DFT results

[the study of a defect (r²SCAN, against HSE06's band edges)] SrSiTeO₆ in P312, Au in an interstitial position: defect's formation energy in mid-gap, under the growth that favours it = 2.51 eV, mid-gap cost of interstitial Au from its element = 2.51 eV
[the study of a defect (r²SCAN, against HSE06's band edges)] Ag₂AlBS₄ in I-4, C in an interstitial position: defect's formation energy in mid-gap, under the growth that favours it = 3.43 eV, interstitial's formation energy in mid-gap, from its element = 3.43 eV
[the study of a defect (r²SCAN+rVV10, against HSE06's band edges)] tetraindium tritelluride (In₄Te₃) in Pnnm, F in an interstitial position: defect's formation energy in mid-gap, under the growth that favours it = 0.66 eV, interstitial's formation energy in mid-gap, from its element = -3.11 eV
[the study of a defect (r²SCAN+rVV10, against HSE06's band edges)] MgHg2Cd2Se5 in I-4m2, interstitial O: defect's formation energy in mid-gap, under the growth that favours it = 2.29 eV, interstitial's formation energy in mid-gap, from its element = -0.88 eV
[the study of a defect (r²SCAN, against HSE06's band edges)] Ca₃MgO₄ in Cmmm, Cl in an interstitial position: defect's formation energy in mid-gap, under the growth that favours it = 4.47 eV, interstitial's formation energy in mid-gap, from its element = 2.99 eV
[the study of a defect (r²SCAN, against HSE06's band edges)] Ba2ZnO3 in C2/c, interstitial Na: defect's formation energy in mid-gap, under the growth that favours it = 1.27 eV, interstitial's formation energy in mid-gap, from its element = 1.02 eV
[the study of a defect (r²SCAN, against HSE06's band edges)] BeZnSi₂As₄ in I-4, Ge-on-As substitution: defect's formation energy in mid-gap, under the growth that favours it = 0.63 eV, defect's formation energy in mid-gap on its cheapest site, under the growth that favours it = 0.63 eV
[the study of a defect (r²SCAN, against HSE06's band edges)] tetragonal SiS2 in I-42d, F on S's site: defect's formation energy in mid-gap, under the growth that favours it = 1.64 eV
[the study of a defect (r²SCAN+rVV10, against HSE06's band edges)] HgZn₂Se₃ in Cc, Sn-on-Se substitution: defect's formation energy in mid-gap, under the growth that favours it = 1.84 eV, defect's formation energy in mid-gap on its cheapest site, under the growth that favours it = 1.84 eV
[the study of a defect (r²SCAN, against HSE06's band edges)] 8-manganese tetraphosphide, Nb-on-Mn substitution: defect's formation energy in mid-gap, under the growth that favours it = 2.02 eV, defect's formation energy in mid-gap on its cheapest site, under the growth that favours it = 2.02 eV
[the study of a defect (r²SCAN+rVV10, against HSE06's band edges)] TlAgPbAs₂S₅ in P-1, Li-on-As substitution: defect's formation energy in mid-gap, under the growth that favours it = 0.84 eV
[the study of a defect (r²SCAN, against HSE06's band edges)] alpha-zinc molybdate, Co in an interstitial position: defect's formation energy in mid-gap, under the growth that favours it = 0.49 eV, interstitial's formation energy in mid-gap, from its element = 0.10 eV
[the study of a defect (r²SCAN, against HSE06's band edges)] Sn₂GeSi in I-42d, Cr-on-Sn substitution: defect's formation energy in mid-gap, under the growth that favours it = 2.37 eV
[the study of a defect (r²SCAN+rVV10, against HSE06's band edges)] BiSb7Te12 in C2/m, Zn on Sb's site: defect's formation energy in mid-gap, under the growth that favours it = 0.25 eV
[the study of a defect (r²SCAN, against HSE06's band edges)] silver metagermanate (Ag₂GeO₃) in P2₁2₁2₁, Cu in an interstitial position: defect's formation energy in mid-gap, under the growth that favours it = 1.57 eV, interstitial's formation energy in mid-gap, from its element = 0.35 eV
[the study of a defect (r²SCAN, against HSE06's band edges)] hexagonal lanthana in P-3m1, Fe in an interstitial position: defect's formation energy in mid-gap, under the growth that favours it = 2.92 eV, interstitial's formation energy in mid-gap, from its element = 2.92 eV